{"compound": "amorphous HfO2 with 6.7 OH per 100 Å² of surface", "system": "HfI4 adsorbed on a full inhibitor layer of aniline (bound by aniline + OH* → C6H6N* + H2O; 4.2 per nm²), 1.19 nm² surface unit cell", "method": "transition-state theory on HSE06-D3(BJ)//r2SCAN+rVV10", "remark": "not checked against measurements; one patch of a glass that a learned potential made; with estimated vibrations", "log10 of the rate constant of molecular desorption in s⁻¹ (150 °C)": 9.1, "log10 of the rate constant of molecular desorption in s⁻¹ (250 °C)": 10.7, "log10 of the rate constant of molecular desorption in s⁻¹ (350 °C)": 11.9}
{"compound": "gaseous Ir(acnac)3", "system": "acnac: 4-methylamino-3-penten-2-onato", "method": "ωB97M-V//PBE0-D3(BJ)", "ground-state spin multiplicity": 1}
{"compound": "clean TiN(100)", "system": "tricarbonyl(cycloheptatriene)molybdenum adsorbed on a full inhibitor layer of butanethiol (bound by BuSH → C4H9S* + ½ H2; 5.6 per nm²), 1.78 nm² surface unit cell", "method": "r2SCAN+rVV10", "remark": "its electronic state is in doubt; the reference layer relaxed to a lower form", "shortest distance from the molecule's H to an inhibitor's H [Å]": 2.26, "height of the precursor's Mo above the undisturbed layer's top heavy atom [Å]": 4.0, "net Bader charge of the adsorbed molecule [e]": -0.01}
{"compound": "elementary step TaBr2(ads) + H(ads) → TaBr(ads) + HBr(ads) on the Si-terminated (10-12) surface of TaSi2", "method": "rev-vdW-DF2", "remark": "this method missed its lab check", "activation barrier from the separately adsorbed reactants [eV]": 1.55}
{"compound": "V-doped 2H-WS2 (P63/mmc, 12.5% of W sites substituted, 2.3×10²¹ cm⁻³)", "system": "bulk layered structure, periodically repeated neutral impurities, r2SCAN+rVV10 lattice of the pure host, spin-orbit coupling not included", "method": "LAK on r2SCAN+rVV10 geometries", "remark": "not checked against measurements", "mean energy of the second-lowest V d level in the valence band (above the valence band edge) [eV]": -0.600, "bottom of the second-lowest V d level in the valence band (above the valence band edge) [eV]": -0.780, "top of the second-lowest V d level in the valence band (above the valence band edge) [eV]": -0.030, "filling of the second-lowest V d level in the valence band [%]": 51, "share on V of the second-lowest V d level in the valence band [%]": 31}
{"compound": "otherwise clean Si(001)-(2×1) with a Ge top layer", "system": "reaction SiHCl2* → SiCl2* + H* (decomposition of an adsorbed fragment; the group's H moves to a surface Ge atom that is two bonds from its site, and its Si atom bonds to a surface Ge atom that is three or more bonds from its site) at the two atoms of one dimer (Ge-SiHCl2 and Ge-H), surface cell area 2.36 nm²", "method": "r2SCAN+rVV10", "remark": "this method missed its lab check on barriers; a bare dimer is flat rather than buckled in some state; a lower path may exist; a spin crossing wasn't calculated; its electronic state is in doubt", "activation barrier [eV]": 1.61, "reverse barrier (from an intermediate) [eV]": 0.46}
{"compound": "antipolar orthorhombic (Pbca) Hf0.5Zr0.5O2 with Al on 3.12% of the cation sites and F on 1.56% of the anion sites", "system": "stress-free, one quasi-random Zr16Hf15AlO63F cell", "method": "DFT (r2SCAN)", "remark": "not checked against measurements", "shortest edge of the pseudocubic cell [Å]": 5.019, "middle edge of the pseudocubic cell [Å]": 5.075, "longest edge of the pseudocubic cell [Å]": 5.242}
{"compound": "indium gallium oxide (amorphous, 1 In per 1 Ga)", "system": "In atom (neighbours O at 2.05, 2.05, 2.12, 2.19 and 2.20 Å; nearest metal Ga at 3.13 Å; 2.35 Å from the defect) at an O vacancy (charge +1; the missing O was bonded to 1 In and 2 Ga; nearest metals Ga at 1.8 Å, Ga at 1.9 Å, In at 2.3 Å, In at 3.5 Å and Ga at 3.6 Å)", "method": "DFT (r2SCAN)", "remark": "a learned potential made the glass; this form is never the stable one in HSE06", "net s spin on the atom (in its PAW sphere) [electrons]": -0.001, "net p spin on the atom (in its PAW sphere) [electrons]": 0.000, "net d spin on the atom (in its PAW sphere) [electrons]": 0.002}
{"compound": "AlN(10-10) slab with a single H adsorbed on every top-layer N and a single NH2 on every top-layer Al", "system": "gain peak (mostly the bend of NH bonded to Al and Si) in the infrared difference spectrum (after less before, reacting groups only, field normal to the surface, 20 cm-1 line width) of the step N-H* + SiMe3(NMe2) → N-SiMe3* + HNMe2, 0.9 nm² supercell", "method": "r2SCAN+rVV10", "remark": "the product may have lower forms", "harmonic wavenumber [cm-1]": 1185}
{"compound": "Al(C2H5)2Cl* → Al(C2H5)Cl* + C2H5* on Al-terminated θ-CuAl2(001)", "method": "rev-vdW-DF2", "remark": "this method puts whole depositions too far uphill", "reaction energy (each species adsorbed separately) [eV]": -0.11}
{"compound": "gallium zinc oxide (amorphous, 1 Ga per 1 Zn)", "system": "O atom (bonded to 1 Ga and 2 Zn; 3.73 Å from the defect) at interstitial H (charge -1; as a hydroxyl; nearest metals Ga at 2.2 Å, Ga at 2.4 Å, Zn at 2.4 Å, Zn at 2.6 Å and Zn at 2.7 Å)", "method": "DFT (r2SCAN)", "remark": "not checked against measurements; a learned potential made the glass; metals trap two of the electrons, and in HSE06 such forms are almost never as stable as charge +1; includes a lasting rearrangement of the glass; without the cell's charged background, about 0.2 eV higher per unit of positive charge; with the core hole its sign may differ", "initial-state O 1s binding-energy shift (relative to its element's mean in the defect-free film) [eV]": -0.37, "initial-state O 1s binding-energy shift (relative to the same atom without the defect) [eV]": -0.15}
{"compound": "surface dissociation step CH2CCCHCHCH* + * → CH2CCCHCHC* + H* on Al/Ir-terminated IrAl(110)", "method": "RPBE//rev-vdW-DF2", "remark": "not checked against measurements", "reaction energy (each species adsorbed separately) [eV]": 0.11}
{"compound": "titanium disilicide (TiSi2)", "space_group": "Fddd, No. 70", "system": "isolated [100] wire in vacuum, 0.58 nm in diameter,, bulk lattice parameters ordered a < b < c, periodic unit Ti3Si6 with 9 atoms, at 300 K, I ∥ wire axis", "method": "PBEsol on rescaled r2SCAN geometries", "remark": "not checked against measurements; partly reconstructed from the ideal cut; gapped, so only thermal carriers conduct and the value is very unsure", "ballistic conductance [G₀]": 0.371, "ballistic conductance per cross-sectional area [×10¹⁵ S/m²]": 0.110, "ratio to the bulk's ballistic conductance per area": 0.164, "ratio to the bulk's conductivity (at the same constant relaxation time)": 0.0390, "share of the ballistic conductance in the majority spin channel [%]": 48}
{"compound": "bare Cu(111) surface", "system": "one impact of a neutral 25 eV Ne atom, incident perpendicular to a 0 K slab, targeted 0.1 Å from the uppermost Cu atom, undeflected path passing 0.10 Å from a top Cu atom and 1.36 Å from one 2.1 Å below the top, depths positive below and negative above the uppermost host atom", "method": "r2SCAN molecular dynamics", "remark": "the pseudopotentials make the closest collision's repulsion too low; one trajectory, not a mean", "gain in potential energy (at 0.8 fs) [eV]": -0.01, "gain in potential energy (at 5 fs) [eV]": 0.02, "gain in potential energy (at 9.3 fs) [eV]": 0.34, "gain in potential energy (at 13.6 fs) [eV]": 3.91, "gain in potential energy (at 18.5 fs) [eV]": 19.23, "gain in potential energy (at 23 fs) [eV]": 4.40}
{"compound": "SiMe3Cl adsorbed on Si(100)-(2×1), with one OH and one H on each dimer, and every OH on the same side of the row", "system": "coverage 0.85 per nm², intact", "method": "r2SCAN+rVV10", "remark": "not checked against measurements", "adsorption energy (negative if bound) [eV]": -0.47}
{"compound": "gas-phase protolysis Ru(C2H5)Cp(CO)2 + N2H4 → Ru(NH2NH)(C2H5)(CO)2 + CpH", "method": "PBE0-D3(BJ)//ωB97X-D3(BJ)", "remark": "the same calculation in ωB97M-V missed its lab check on activation energies; the saddle lies below the separated products; part of the path wasn't followed, so the barrier may be higher", "activation enthalpy at 298 K (from separated reactants, singlet path) [kJ/mol]": 86.5}
{"compound": "gaseous In(NHMe)3", "system": "name: tris(methylamido)indium", "method": "binary-encounter-Bethe (BEB) theory on Hartree-Fock orbitals with an ωB97M-V threshold", "remark": "not checked against measurements", "total electron-impact ionization cross section at 70 eV [Å²]": 20.0, "total electron-impact ionization cross section at 100 eV [Å²]": 19.7, "total electron-impact ionization cross section at 200 eV [Å²]": 15.9, "total electron-impact ionization cross section at 500 eV [Å²]": 9.57, "total electron-impact ionization cross section at 1000 eV [Å²]": 5.87}
{"compound": "Mn-doped antipolar orthorhombic Pbca HfO2 with 3.12% Mn on the cation sites and 1.56% charge-compensating O vacancies on the O sites", "system": "relaxed lattice parameters and positions (zero stress), one Hf31MnO63 SQS, no configurational averaging", "method": "r2SCAN+rVV10", "remark": "not checked against measurements", "shortest edge of the pseudocubic cell [Å]": 4.989, "middle edge of the pseudocubic cell [Å]": 5.060, "longest edge of the pseudocubic cell [Å]": 5.217}
{"compound": "isolated neutral Ge–Tc atom pair", "system": "lowest electronic state found, interaction energy divided by the bare nuclear Coulomb repulsion", "method": "scalar-relativistic r2SCAN", "remark": "not checked against measurements", "screening function (0.7 Å apart)": 0.0221, "screening function (0.8 Å apart)": 0.0152, "screening function (0.9 Å apart)": 0.0107}
{"compound": "α-alumina", "space_group": "R-3c, No. 167", "system": "Zn_Al, q = -1, w/o free-carrier scattering, directional avg.", "method": "r2SCAN + T-matrix and Boltzmann transport", "remark": "this method missed its lab check on dopants that give free carriers; the defect's scattering is probably a little low", "threshold defect concentration (lowering the lattice thermal conductivity at 300 K by 10%) [cm⁻³]": 3.7e+19, "threshold defect concentration (lowering the lattice thermal conductivity at 300 K by 50%) [cm⁻³]": 7.6e+20}
{"compound": "N dangling bond (backed by three Ga) with added H near the interface of Al2O3 on GaN(0001)", "system": "d = 1.2 Å into GaN, interface 2: N-polar GaN(000-1)/Al2O3", "method": "DFT (r2SCAN)", "remark": "one site in one model; a lower structure may be missing; not checked against measurements", "passivation reaction energy (negative if exothermic) exchanging atoms with H2 molecules (Fermi level at mid-gap of GaN) [eV]": -1.99}
{"compound": "gas-phase dissociation MoOCl(NMe2) → MoCl(NMe2) + O", "method": "CCSD(T)//ωB97X-D3(BJ)", "remark": "not checked against measurements; some of this molecule's thresholds have a large triples correction; a ground state's spin is unsure", "bond dissociation energy at 0 K [eV]": 6.61}
{"compound": "vacant O site near the interface of amorphous Al2O3 on bixbyite-phase In2O3(001)", "system": "a-Al2O3 side, 0.1 Å from interface 1, local coordination 2 Al + 2 In", "method": "hybrid DFT (HSE06)", "remark": "one site in one model; one charge is only metastable; a nearby site is lower; a lower state of another sort isn't counted; includes a wider rearrangement of the stack; not converged with the cell's size; a lower structure may be missing; this method missed its lab check; includes rebonding", "vertical level above valence band of bixbyite In2O3 (charge +1 to +2) [eV]": 1.74, "relaxation energy after the vertical transition (charge +1 to +2) [eV]": 1.09, "mass-weighted displacement ΔQ between the charge states (+2/+1) [amu^½ Å]": 5.3}
{"compound": "BNi4Y", "space_group": "P6/mmm, No. 191", "method": "TASK", "remark": "not checked against measurements", "product ρλ of resistivity and mean free path (constant mean free path, along a) [×10⁻¹⁶ Ω m²]": 25.1, "product ρλ of resistivity and mean free path (constant mean free path, along c) [×10⁻¹⁶ Ω m²]": 9.26, "product ρλ of resistivity and mean free path (constant mean free path, averaged over directions) [×10⁻¹⁶ Ω m²]": 16.0}
{"compound": "Si2N2O", "space_group": "Cmc21", "system": "Al on Si's site next to interstitial H, charge -1, spin 1/2, about C1 symmetry, nucleus: Si with 1 O at 1.62 Å and 3 N at 1.71 to 1.73 Å, 2.89 Å from the atom with the most spin", "method": "r2SCAN on HSE06 geometries", "remark": "this charge is never the stable one; the isotropic part lacks core polarization", "isotropic ²⁹Si hyperfine coupling a [MHz]": -1.26, "axial ²⁹Si hyperfine coupling b (A∥ = a + 2b) [MHz]": -0.54}
{"compound": "Al(N(CH3)2)3 adsorbed on Al-terminated Al3Ta(110)", "method": "r2SCAN+rVV10//rev-vdW-DF2", "remark": "the same calculation in rev-vdW-DF2 missed its lab check on binding energies", "harmonic free energy of adsorption at 10 Pa (200 °C) [eV]": -1.59, "harmonic free energy of adsorption at 10 Pa (300 °C) [eV]": -1.27, "harmonic free energy of adsorption at 10 Pa (400 °C) [eV]": -0.95}
{"compound": "gaseous Al(vinyl)2", "system": "name: divinylaluminium", "method": "ωB97M-V//ωB97X-D3(BJ)", "root-mean-square radius of the extra electron's orbital in the relaxed anion [Å]": 2.1}
{"compound": "single Ru adatom at the triangular-microfacet B-type step edge of Ru(0001), Ti-substituted at every third edge site", "method": "DFT (PBEsol)", "remark": "the same calculation in r2SCAN+rVV10 missed its lab check on barriers; the adatom is metastable, as it's lower once it enters or rearranges the surface; functionals disagree on its spin; the added element's arrangement is assumed", "hopping barrier on the upper terrace [eV]": 0.789, "hopping barrier along the step's foot [eV]": 0.588, "barrier for descending the step by a hop, from its upper edge [eV]": 1.116, "Ehrlich-Schwoebel barrier by a hop (descent saddle less terrace saddle) [eV]": 0.280, "barrier for descending the step by exchange, from its upper edge [eV]": 0.198, "Ehrlich-Schwoebel barrier by exchange (descent saddle less terrace saddle) [eV]": -0.637}
{"compound": "gas-phase ion-pair dissociation e⁻ + CoF(OH) → Co(OH)⁺ + F⁻ + e⁻", "method": "PBE0-D3(BJ)//ωB97X-D3(BJ)", "remark": "not checked against measurements", "thermochemical threshold energy at 0 K [eV]": 9.99}
{"compound": "the gas-phase reaction MoO(OtBu)4 → MoO(OtBu)3 + OtBu", "method": "a collision-limit estimate on PBE0-D3(BJ)", "remark": "not checked against measurements", "log10 of an upper bound on the high-pressure rate constant in s⁻¹ (200 °C)": -4.0, "log10 of an upper bound on the high-pressure rate constant in s⁻¹ (300 °C)": 0.4, "log10 of an upper bound on the high-pressure rate constant in s⁻¹ (400 °C)": 3.5}
{"compound": "IGZO (InGaZnO4)", "space_group": "P2/m, No. 10", "system": "W_In–V_In pair, Ga and Zn ordered in rows, charge +1, spin 1/2, on the In site with 6 O at a mean 2.19 Å and the In site with 6 O at a mean 2.19 Å, about C1 symmetry, nucleus: In with 6 O at 2.09 to 2.28 Å, 2.23 Å from the atom with the most spin", "method": "DD-PBE0 on HSE06 geometries", "quadrupole coupling eQVzz/h of ¹¹⁵In [MHz]": 162, "net spin on the atom (in its Voronoi cell) [electrons]": -0.005}
{"compound": "isolated neutral S–Kr atom pair", "system": "lowest-lying state found, measured from the free-atom dissociation limit", "method": "scalar-relativistic ωB97M-V", "remark": "not checked against measurements", "interaction energy (0.2 Å apart) [eV]": 10714.9, "interaction energy (0.25 Å apart) [eV]": 6582.9, "interaction energy (0.3 Å apart) [eV]": 4279.9, "interaction energy (0.35 Å apart) [eV]": 2938.3, "interaction energy (0.4 Å apart) [eV]": 2114.7, "interaction energy (0.45 Å apart) [eV]": 1565.9}